Relaxed structures from a DFT study of Ga on Al's site near the interface of amorphous Al2O3 on amorphous In3GaZn2O8

They can include metastable forms and reference structures, such as a clean host or a free molecule. Learned potentials proposed many of the starting structures, and made any amorphous part.

A periodic cell (Al51Ga11In30O158Zn20, charge -1, net moment 1 μB), relaxed in HSE06:
270
Lattice="11 0 0 0 11 0 0 0 26.1985" pbc="T T T"
O 7.545 9.47 0.224
O 0.333 10.059 0.191
In 8.226 3.532 0.408
O 5.522 7.19 0.587
In 2.587 3.748 0.66
Zn 6.953 0.233 0.802
Zn 3.603 0.337 0.77
O 9.246 5.174 1.006
Ga 5.738 5.31 1.034
O 5.995 3.188 1.121
In 3.454 7.468 1.095
O 1.3 7.708 1.123
In 9.383 9.083 1.076
O 3.87 5.226 1.403
In 0.11 5.994 1.427
Zn 0.053 2.405 1.615
O 9.179 2.261 1.702
O 3.266 9.668 1.737
O 3.295 2.03 1.908
Zn 1.329 9.712 1.951
O 1.047 3.971 2.262
O 5.864 0.134 2.407
O 9.466 7.484 2.396
O 0.863 0.787 2.566
O 8.859 10.502 2.559
O 6.534 5.668 2.728
Zn 8.473 5.725 2.719
In 5.362 2.126 2.766
O 3.901 7.26 3.143
Zn 4.135 5.177 3.42
Ga 10.323 0.076 3.506
Ga 2.348 1.53 3.477
Zn 8.876 2.703 3.544
O 0.571 6.49 3.602
O 0.248 9.432 3.631
In 4.249 9.429 3.587
O 7.162 1.955 3.95
O 9.442 4.491 4.014
Ga 10.205 7.723 4.112
O 4.742 3.506 4.161
O 6.138 8.924 4.165
In 7.25 10.697 4.153
O 3.525 0.337 4.281
In 0.65 4.422 4.312
Zn 2.313 7.091 4.31
O 10.039 1.474 4.612
In 6.434 6.901 4.584
O 2.667 5.256 4.824
O 1.769 2.571 4.884
O 8.545 7.134 4.993
O 2.936 8.691 5.235
Zn 1.178 9.482 5.393
In 6.301 2.885 5.615
O 8.819 10.167 5.584
O 6.853 4.997 5.675
O 10.838 8.089 5.891
Zn 4.318 0.504 6.047
O 6.337 0.486 5.992
In 8.958 4.974 6.056
In 3.102 3.896 6.24
O 0.108 4.851 6.285
O 5.169 6.95 6.269
In 9.143 1.043 6.483
Zn 1.161 1.585 6.528
O 4.502 2.393 6.602
O 8.109 2.947 6.748
In 8.875 8.404 6.835
O 1.161 10.65 6.879
Zn 0.365 6.568 7.076
In 3.881 8.249 7.137
Zn 5.856 5.478 7.312
O 10.593 2.017 7.499
O 9.34 6.412 7.639
O 4.307 10.288 7.615
O 2.112 2.824 7.763
O 1.774 7.752 7.882
O 7.176 8.75 7.984
In 6.433 10.758 8.008
O 4.161 4.71 8.076
Ga 0.922 9.46 8.232
O 8.351 0.567 8.407
In 4 2.527 8.696
In 7.774 2.776 8.85
O 10.173 9.135 8.803
O 5.946 1.711 8.93
O 6.814 4.818 8.922
In 0.349 3.003 9.108
Zn 8.623 5.596 9.25
O 4.367 8.018 9.238
O 9.428 3.844 9.734
Zn 2.25 7.501 9.832
O 1.815 9.646 9.846
In 6.545 8.141 9.878
In 3.946 10.1 9.854
O 3.258 1.067 9.99
In 4.797 5.22 10.04
In 9.242 0.085 10.203
O 6.056 10.172 10.21
O 10.848 1.322 10.372
O 1.755 3.761 10.417
O 8.489 7.189 10.427
Ga 10.133 8.056 10.355
Zn 1.5 0.436 10.666
O 4.585 3.268 10.71
O 0.507 6.918 10.674
Zn 5.943 1.683 10.931
O 7.952 1.696 10.909
O 3.182 6.306 11.065
O 5.991 6.497 11.161
O 9.836 9.514 11.542
Ga 2.951 2.795 11.553
In 9.224 2.977 11.885
In 1.384 5.322 11.875
O 3.705 9.522 12.012
Zn 7.84 6.408 12.169
O 2.085 1.33 12.313
In 4.461 7.474 12.291
O 10.802 4.033 12.515
O 5.324 1.217 12.687
O 7.972 4.556 12.696
O 6.205 8.55 12.729
Zn 5.516 10.334 12.719
O 2.867 4.108 12.847
O 10.026 1.432 13.341
Ga 9.914 8.958 13.315
O 8.677 7.584 13.532
Ga 0.849 1.451 13.621
In 2.45 9.442 13.654
O 0.61 8.38 13.776
O 3.389 7.524 14.009
O 0.898 5.666 14.07
Ga 5.894 1.973 14.226
Al 10.974 4.213 14.242
O 5.624 3.829 14.263
Al 7.408 4.179 14.306
Zn 3.796 4.424 14.397
O 7.691 2.411 14.498
In 7.12 8.561 14.584
O 1.344 10.95 14.569
O 6.363 10.514 14.672
O 0.97 2.872 14.777
O 9.412 9.94 14.83
Al 0.744 7.093 14.989
In 9.159 1.094 15.233
O 9.551 4.431 15.294
O 7.289 5.633 15.4
O 3.062 9.378 15.727
Al 3.635 7.631 15.844
O 4.044 5.768 15.902
O 10.197 7.258 15.892
O 5.621 7.675 15.917
O 5.252 1.571 15.965
Al 8.959 5.978 16.023
O 1.926 6.895 16.25
Al 6.162 0.074 16.309
O 3.029 3.53 16.296
Al 9.757 8.97 16.305
Al 1.826 10.525 16.262
Al 5.753 5.852 16.404
Al 1.246 2.639 16.545
O 8.067 8.469 16.606
O 10.413 2.058 16.718
Al 2.389 5.201 16.707
O 7.844 0.407 16.802
O 2.083 1.135 16.88
O 0.283 9.729 16.932
Al 4.55 2.876 16.976
O 0.689 4.336 17.047
Al 9.781 3.645 17.279
O 5.725 4.196 17.257
O 5.48 9.853 17.371
Al 6.517 8.281 17.461
O 8.889 5.232 17.636
O 8.046 2.928 17.768
O 6.59 6.441 17.948
O 3.865 7.756 17.868
Al 7.262 4.484 18.138
O 2.586 10.264 18.224
Al 7.918 1.283 18.33
Al 4.08 9.412 18.334
O 4.196 2.052 18.47
O 2.564 5.315 18.46
Al 2.543 1.14 18.71
Al 0.828 9.641 18.665
O 1.438 2.589 18.774
Al 2.701 6.979 18.944
O 6.462 0.669 19.15
O 10.212 3.524 19.124
Al 1.095 4.391 19.055
O 1.325 8.026 19.151
O 6.819 8.661 19.192
O 10.146 9.116 19.275
O 9.317 0.922 19.353
O 0.052 5.785 19.439
O 0.772 0.234 19.537
Al 10.877 1.885 19.489
Ga 7.211 6.911 19.75
O 7.489 4.708 19.898
Al 9.437 5.046 19.906
Al 10.684 7.466 19.906
Al 5.06 1.585 19.976
O 8.964 6.819 20.086
O 4.509 9.394 20.128
Al 9.465 10.393 20.246
Al 6.356 10.064 20.269
O 3.326 0.915 20.403
O 3.393 6.824 20.558
O 1.819 4.34 20.896
O 5.865 6.401 20.903
O 5.887 2.853 20.989
O 7.952 10.263 21.05
O 0.43 1.934 21.24
Al 6.13 4.646 21.32
Al 4.786 7.808 21.3
Al 0.935 0.223 21.441
O 5.543 0.396 21.366
O 2.053 9.851 21.534
Al 3.766 10.515 21.468
O 9.84 4.644 21.599
Al 2.922 5.521 21.641
O 0.151 7.46 21.617
O 10.392 10.441 21.721
O 6.16 8.809 21.921
Al 1.341 3.125 22.076
O 4.332 4.592 22.211
Al 6.497 1.692 22.317
Al 1.68 8.182 22.387
Al 0.09 5.777 22.497
O 3.596 8.31 22.586
Al 7.523 9.615 22.631
O 8.152 2.323 22.691
O 7.163 4.878 22.828
O 1.864 6.324 22.803
O 2.727 2.439 23.004
Al 8.818 4.152 22.964
O 0.607 4.067 23.329
O 3.952 10.944 23.273
O 0.991 0.442 23.412
O 8.943 8.93 23.439
Al 10.419 10.024 23.413
O 6.971 0.1 23.528
Al 4.116 3.412 23.511
O 5.558 2.398 23.685
O 9.759 5.914 23.71
O 0.712 8.832 23.847
Al 2.62 0.879 23.865
O 4.965 6.454 24.063
Al 6.51 5.78 24.226
Al 4.098 7.915 24.214
Al 8.573 1.584 24.264
Al 5.376 10.817 24.33
Al 9.199 7.406 24.383
O 9.811 0.343 24.547
O 9.332 3.383 24.592
O 7.506 7.143 24.81
O 5.341 9.113 24.794
Al 0.07 3.825 24.967
O 3.988 3.387 25.293
O 2.771 8.05 25.339
Al 0.514 0.589 25.35
O 2.331 0.606 25.537
O 7.449 1.802 25.628
Al 5.663 2.573 25.582
O 6.574 4.649 25.581
Al 0.969 8.41 25.612
O 5.169 0.762 25.816
O 0.424 2.304 25.847
O 10.211 7.79 25.761
Al 6.503 8.229 25.803
O 1.014 4.919 25.97

A periodic cell (Al103Ga21In60O316Zn40), relaxed in HSE06:
540
Lattice="11 11 0 -11 11 0 0 0 26.1985" pbc="T T T"
O -3.459 9.463 0.246
O 7.539 9.462 0.243
O 0.331 10.056 0.206
O 0.328 21.056 0.207
In -2.756 3.518 0.402
In -2.756 14.519 0.398
O -5.466 7.182 0.615
O 5.533 7.183 0.611
In 2.587 3.747 0.66
In 2.586 14.747 0.662
Zn -4.071 11.222 0.802
Zn 6.927 11.221 0.799
Zn -7.401 11.333 0.771
Zn 3.6 11.334 0.77
O -1.752 5.161 1.027
Ga -5.255 5.3 1.047
O -1.754 16.162 1.027
Ga -5.255 16.301 1.044
In 3.465 7.462 1.099
O 1.312 7.706 1.137
In -1.616 9.085 1.082
O -5.004 14.189 1.136
O 5.997 14.188 1.137
In 3.465 18.462 1.096
O 1.312 18.706 1.136
In -1.618 20.084 1.081
O 3.874 5.219 1.415
In 0.106 6.002 1.419
O 3.874 16.218 1.416
In 0.103 17.004 1.42
Zn 0.062 2.407 1.615
Zn 0.06 13.404 1.617
O -1.811 2.252 1.711
O -7.728 9.667 1.748
O 3.272 9.668 1.748
O -1.812 13.253 1.71
O -7.695 13.028 1.919
O 3.304 13.028 1.919
Zn -9.666 9.706 1.952
Zn 1.335 9.707 1.952
O 1.057 3.966 2.272
O 1.056 14.963 2.275
O -1.53 7.482 2.403
O -5.135 11.124 2.431
O 5.864 11.124 2.429
O -1.533 18.482 2.403
O -2.135 10.491 2.582
O 8.864 10.491 2.581
O -10.129 11.787 2.574
O 0.871 11.786 2.576
Zn -2.525 5.719 2.728
Zn -2.528 16.719 2.728
O -4.464 5.665 2.752
In -5.633 13.123 2.772
In 5.366 13.122 2.773
O -4.468 16.666 2.752
O -7.085 7.259 3.149
O 3.918 7.26 3.151
Zn 4.137 5.167 3.421
Zn 4.134 16.169 3.422
Zn -2.117 2.7 3.545
Ga -0.666 11.077 3.507
Ga 10.334 11.078 3.503
Ga -8.645 12.529 3.479
Ga 2.355 12.53 3.479
Zn -2.118 13.7 3.543
O 0.58 6.491 3.609
In -6.738 9.432 3.583
O 0.257 9.431 3.637
In 4.264 9.434 3.582
O 0.576 17.49 3.608
O 0.256 20.431 3.636
O -1.551 4.485 4.025
O -3.832 12.953 3.953
O 7.168 12.953 3.953
O -1.554 15.485 4.025
Ga -0.789 7.723 4.112
Ga -0.792 18.723 4.112
O -4.86 8.925 4.195
O 6.14 8.926 4.196
In -3.738 10.693 4.158
In 7.263 10.694 4.158
O -6.256 14.499 4.178
O 4.743 14.501 4.177
In 0.659 4.425 4.312
Zn 2.324 7.089 4.3
O -7.473 11.334 4.292
O 3.528 11.336 4.291
In 0.656 15.424 4.312
Zn 2.32 18.09 4.298
O -0.959 1.465 4.618
In -4.561 6.899 4.585
In 6.437 6.9 4.585
O -0.958 12.468 4.619
O 2.678 5.256 4.834
O 2.675 16.257 4.834
O 1.777 2.57 4.887
O 1.777 13.57 4.888
O -2.452 7.134 4.996
O -2.455 18.133 4.997
O -8.059 8.688 5.232
O 2.944 8.689 5.233
Zn 1.188 9.479 5.392
Zn 1.185 20.479 5.391
O -2.179 10.165 5.598
O 8.817 10.164 5.601
In -4.686 13.88 5.617
In 6.314 13.881 5.617
O -4.135 4.993 5.681
O -4.138 15.992 5.681
O -0.159 8.091 5.892
O -0.162 19.09 5.891
Zn -6.668 11.503 6.046
O -4.649 11.488 5.995
Zn 4.332 11.505 6.046
O 6.35 11.49 5.995
In -2.031 4.97 6.059
In -2.034 15.971 6.059
In 3.117 3.877 6.229
In 3.116 14.88 6.229
O 0.119 4.854 6.284
O -5.832 6.933 6.263
O 5.171 6.936 6.267
O 0.115 15.853 6.285
Zn 1.163 1.587 6.527
In -1.843 12.04 6.49
In 9.157 12.039 6.489
Zn 1.164 12.588 6.529
O -6.48 13.388 6.611
O 4.519 13.391 6.61
O -2.886 2.941 6.751
In -2.116 8.398 6.834
O -2.887 13.941 6.753
In -2.119 19.398 6.837
O -9.845 10.652 6.874
O 1.159 10.653 6.874
Zn 0.376 6.57 7.068
In -7.109 8.246 7.12
In 3.894 8.249 7.122
Zn 0.374 17.57 7.067
Zn -5.139 5.467 7.311
Zn -5.14 16.466 7.312
O -0.403 2.041 7.489
O -0.402 13.036 7.493
O -1.651 6.406 7.638
O -6.679 10.277 7.599
O 4.321 10.28 7.599
O -1.653 17.406 7.639
O 2.128 2.814 7.757
O 2.126 13.819 7.758
O 1.786 7.757 7.864
O 1.785 18.755 7.864
O -3.821 8.733 7.964
O 7.18 8.735 7.975
In -4.554 10.75 8.001
In 6.446 10.751 8.001
O 4.168 4.706 8.078
O 4.168 15.709 8.077
Ga 0.931 9.463 8.226
Ga 0.932 20.461 8.226
O -2.635 11.55 8.405
O 8.366 11.551 8.404
In -6.992 13.523 8.702
In 4.007 13.526 8.701
O -0.817 9.131 8.788
In 7.779 13.771 8.849
O -0.817 20.129 8.788
O -4.18 4.816 8.918
O -5.042 12.706 8.931
O 5.958 12.71 8.927
In -3.222 13.769 8.852
O -4.181 15.814 8.919
In 0.366 2.997 9.112
In 0.363 13.997 9.114
Zn -2.367 5.587 9.25
O -6.624 8.011 9.213
O 4.377 8.017 9.218
Zn -2.369 16.586 9.25
O -1.567 3.832 9.714
O -1.569 14.832 9.718
Zn 2.256 7.509 9.816
O -9.167 9.633 9.835
O 1.83 9.636 9.835
In 3.966 10.086 9.85
Zn 2.254 18.506 9.818
In -4.448 8.134 9.859
In 6.552 8.14 9.873
In -7.032 10.081 9.851
In 4.797 5.211 10.042
O -7.707 12.038 9.972
O 3.289 12.042 9.97
In 4.795 16.215 10.042
O -4.922 10.159 10.17
O 6.075 10.168 10.172
In -1.736 11.091 10.199
In 9.267 11.092 10.197
O -0.108 1.292 10.33
Ga -0.867 8.058 10.342
O -0.113 12.294 10.336
Ga -0.868 19.056 10.342
O 1.79 3.772 10.393
O -2.512 7.193 10.405
O 1.784 14.772 10.398
O -2.512 18.191 10.408
O 0.506 6.916 10.635
O 0.504 17.914 10.638
Zn -9.454 11.434 10.662
Zn 1.542 11.436 10.663
O -6.409 14.261 10.71
O 4.589 14.265 10.707
Zn -5.055 12.649 10.931
O -3.037 12.68 10.893
Zn 5.947 12.65 10.924
O 7.965 12.682 10.889
O 3.187 6.32 11.047
O -5.015 6.513 11.132
O 5.986 6.507 11.135
O 3.186 17.32 11.051
O -1.178 9.517 11.521
O -1.174 20.518 11.519
Ga -8.039 13.825 11.571
Ga 2.961 13.826 11.571
In 1.391 5.338 11.85
In -1.8 2.981 11.884
In -1.8 13.975 11.891
In 1.388 16.337 11.855
O -7.287 9.532 12.014
O 3.709 9.535 12.012
Zn -3.163 6.421 12.156
Zn -3.159 17.411 12.155
In -6.537 7.481 12.291
In 4.461 7.482 12.288
O -8.902 12.354 12.303
O 2.097 12.355 12.304
O -0.169 4 12.435
O -0.178 15.005 12.448
O -3.058 4.558 12.621
O -3.056 15.553 12.636
O -4.797 8.544 12.733
O 6.204 8.551 12.711
O -5.656 12.221 12.697
O 5.338 12.229 12.688
O 2.887 4.148 12.846
Zn -5.496 10.333 12.804
Zn 5.499 10.34 12.791
O 2.886 15.148 12.847
O -0.977 1.421 13.307
Ga -1.099 8.977 13.308
O -0.979 12.418 13.311
Ga -1.093 19.977 13.304
O -2.327 7.597 13.51
O -2.325 18.599 13.502
Ga 0.843 1.459 13.601
Ga 0.842 12.461 13.601
O 0.604 8.398 13.745
In -8.546 9.448 13.661
In 2.448 9.449 13.657
O 0.608 19.398 13.748
O 0.858 5.69 13.999
O 3.388 7.527 14.003
O 0.859 16.689 14.006
O 3.395 18.529 14.01
Al -0.053 4.228 14.161
Ga -5.101 13.031 14.22
Ga 5.897 13.047 14.205
O 5.672 14.89 14.25
Al -0.056 15.229 14.174
Al -3.489 4.22 14.296
O -5.333 14.876 14.264
Al -3.498 15.211 14.306
Zn 3.835 4.468 14.388
Zn 3.839 15.478 14.384
O -3.295 13.415 14.465
O 7.704 13.421 14.457
In -3.891 8.52 14.604
In 7.106 8.523 14.583
O -9.646 10.971 14.562
O 1.348 10.971 14.56
O 0.94 2.899 14.741
O -4.655 10.469 14.691
O 6.349 10.473 14.672
O 0.938 13.897 14.744
O -1.589 9.946 14.828
O 9.418 9.951 14.821
Al 0.73 7.1 14.952
Al 0.73 18.1 14.956
O -1.56 4.495 15.05
O -1.553 15.486 15.089
In -1.854 12.091 15.219
In 9.141 12.094 15.21
O -3.728 5.699 15.371
O -3.728 16.694 15.371
O -7.95 9.382 15.728
O 3.04 9.378 15.723
Al 3.621 7.633 15.849
O 4.037 5.773 15.913
O -0.812 7.265 15.864
Al -7.374 7.634 15.857
O 5.602 7.686 15.928
O -5.751 12.578 15.946
O 5.245 12.585 15.928
O 4.042 16.775 15.915
O -0.812 18.265 15.865
Al -2.037 5.972 15.961
O -5.389 7.684 15.953
Al -2.045 16.977 15.976
O 1.905 6.877 16.214
O 1.909 17.881 16.217
O 3.009 3.533 16.291
Al -1.248 8.973 16.307
Al -9.184 10.536 16.267
Al 1.812 10.536 16.264
Al -4.851 11.071 16.311
Al 6.142 11.078 16.289
O 3.009 14.536 16.284
Al -1.248 19.975 16.297
Al -5.241 5.861 16.404
Al 5.754 5.859 16.399
Al 1.219 2.653 16.502
Al 1.22 13.653 16.506
O -2.936 8.487 16.625
O 8.061 8.486 16.601
O -0.619 2.078 16.68
Al 2.371 5.198 16.708
O -0.615 13.079 16.687
Al 2.372 16.199 16.704
O -3.17 11.419 16.797
O 7.822 11.42 16.788
O 0.274 9.736 16.933
O -8.957 12.153 16.887
O 2.049 12.153 16.881
O 0.276 20.731 16.934
O 0.646 4.324 17.044
Al -6.459 13.88 16.968
Al 4.539 13.881 16.957
O 0.65 15.328 17.043
O -5.272 15.196 17.244
O 5.732 15.192 17.23
Al -1.225 3.595 17.392
O -5.511 9.855 17.403
O 5.467 9.865 17.371
Al -1.231 14.605 17.378
O -2.111 5.178 17.544
Al -4.475 8.283 17.495
Al 6.514 8.294 17.462
O -2.115 16.195 17.566
O -2.963 13.915 17.815
O 8.039 13.906 17.828
O -7.159 7.761 17.867
O 3.835 7.765 17.866
O -4.402 17.441 17.947
O -4.387 6.42 17.969
Al -3.739 4.476 18.116
Al -3.742 15.486 18.136
O -8.421 10.275 18.216
O 2.575 10.277 18.218
Al -6.929 9.415 18.341
Al 4.069 9.421 18.337
Al -3.091 12.262 18.344
Al 7.908 12.251 18.34
O 2.532 5.321 18.459
O -6.805 13.048 18.462
O 4.195 13.056 18.454
O 2.542 16.316 18.456
Al 0.817 9.643 18.67
Al -8.466 12.152 18.714
Al 2.537 12.153 18.707
Al 0.823 20.638 18.67
O 1.42 2.591 18.816
O 1.424 13.591 18.809
Al 2.684 6.983 18.952
Al 2.699 17.975 18.955
Al 1.088 4.39 19.086
Al 1.096 15.387 19.08
O -0.806 3.514 19.185
O 1.305 8.024 19.157
O -4.202 8.561 19.249
O 6.81 8.662 19.196
O -4.54 11.641 19.163
O 6.453 11.655 19.161
O -0.801 14.514 19.175
O 1.324 19.023 19.162
O -0.865 9.12 19.274
O -0.854 20.106 19.282
O -1.683 11.917 19.364
O 9.321 11.905 19.356
Al -0.122 1.872 19.541
O 0.025 5.779 19.45
Al -0.121 12.875 19.535
O 0.038 16.772 19.453
O -10.23 11.222 19.563
O 0.766 11.226 19.563
Al -3.807 6.832 19.696
Ga -3.792 17.912 19.749
O -3.518 4.775 19.872
Al -1.582 5.068 19.948
Al -0.356 7.466 19.908
O -3.505 15.718 19.898
Al -0.316 18.46 19.918
O -2.094 6.837 20.03
Al -5.939 12.573 19.972
Al 5.059 12.593 19.968
Al -1.569 16.044 19.961
O -6.494 9.392 20.134
O 4.503 9.4 20.135
O -2.039 17.818 20.1
Al -4.644 10.025 20.28
Al 6.352 10.064 20.28
Al -1.536 10.387 20.258
Al 9.467 10.378 20.257
O -7.667 11.911 20.402
O 3.334 11.923 20.396
O 3.388 6.821 20.559
O 3.413 17.806 20.555
O 1.813 4.341 20.91
O -5.089 6.424 20.877
O 5.863 6.404 20.911
O 1.823 15.34 20.91
O -5.118 13.857 20.984
O 5.894 13.875 20.976
O -3.049 10.242 21.055
O 7.952 10.256 21.058
O 0.426 1.921 21.279
Al -6.196 7.803 21.292
Al 4.78 7.811 21.302
O 0.428 12.926 21.275
Al -4.875 15.65 21.326
Al 6.117 15.673 21.329
O -5.453 11.394 21.38
O 5.545 11.413 21.379
Al -7.225 10.516 21.476
Al 3.767 10.528 21.469
Al -10.066 11.207 21.463
Al 0.929 11.213 21.464
O -1.184 4.661 21.627
O 0.129 7.456 21.622
O -8.937 9.849 21.557
O 2.058 9.853 21.55
O -1.161 15.637 21.637
O 0.156 18.449 21.629
Al 2.918 5.524 21.652
O -0.614 10.432 21.739
O 10.39 10.425 21.736
Al 2.924 16.524 21.654
O 6.149 8.82 21.933
O -4.86 8.826 21.956
Al 1.348 3.12 22.092
Al 1.351 14.122 22.091
O 4.328 4.593 22.225
O 4.34 15.601 22.223
Al -4.513 12.7 22.309
Al 6.49 12.715 22.308
Al 1.672 8.177 22.39
Al 1.685 19.175 22.4
Al 0.083 5.778 22.516
Al 0.097 16.772 22.527
O -7.398 8.286 22.586
O 3.591 8.292 22.594
Al -3.473 9.605 22.641
Al 7.526 9.609 22.639
O -2.855 13.314 22.698
O 8.148 13.321 22.698
O -3.842 4.878 22.839
O 1.853 6.326 22.809
O -3.839 15.871 22.838
O 1.87 17.321 22.82
Al -2.194 4.137 22.986
O -8.271 13.429 23.019
O 2.738 13.433 23.014
Al -2.194 15.123 22.983
O 0.606 4.065 23.335
O -7.043 10.935 23.287
O 3.956 10.939 23.281
O 0.623 15.064 23.346
Al -0.586 10.008 23.428
O -10.012 11.426 23.435
O 0.99 11.433 23.432
Al -0.583 21.01 23.428
O -2.06 8.916 23.459
O 6.993 11.102 23.549
Al -6.884 14.407 23.52
Al 4.119 14.415 23.521
O -2.06 19.918 23.456
O -4.002 11.101 23.553
O -1.229 5.904 23.749
O -5.442 13.393 23.693
O 5.561 13.401 23.692
O -1.222 16.907 23.748
O 0.709 8.82 23.859
Al -8.379 11.865 23.878
Al 2.623 11.872 23.875
O 0.709 19.819 23.862
O -6.032 6.447 24.102
O 4.967 6.449 24.098
Al -4.486 5.774 24.243
Al -6.896 7.913 24.216
Al 4.1 7.913 24.219
Al -4.487 16.773 24.237
Al -5.615 10.812 24.335
Al 5.383 10.814 24.332
Al -2.467 12.527 24.26
Al 8.537 12.537 24.26
Al -1.797 7.397 24.405
Al -1.795 18.398 24.402
O -1.674 3.371 24.606
O -1.194 11.327 24.562
O 9.804 11.329 24.561
O -1.671 14.367 24.604
O -3.488 7.131 24.835
O -5.655 9.11 24.809
O 5.346 9.111 24.802
O -3.488 18.131 24.828
Al 0.064 3.825 24.97
Al 0.065 14.822 24.973
O -7.009 14.383 25.305
O 3.991 14.386 25.305
O 2.779 19.052 25.349
Al 0.509 0.587 25.355
O 2.777 8.052 25.353
Al 0.512 11.587 25.353
O 2.33 11.601 25.548
O -4.418 4.637 25.596
Al 0.976 8.407 25.621
O -8.672 11.601 25.551
O -3.557 12.792 25.645
O 7.443 12.793 25.644
Al -5.335 13.573 25.592
Al 5.666 13.576 25.592
O -4.419 15.638 25.593
Al 0.976 19.407 25.622
O -0.782 7.78 25.785
Al -4.496 8.22 25.815
Al 6.503 8.219 25.809
O -5.828 11.756 25.828
O 5.17 11.758 25.824
O -0.784 18.78 25.786
O 0.43 2.304 25.853
O 0.433 13.303 25.857
O 1.012 4.916 25.98
O 1.009 15.916 25.985
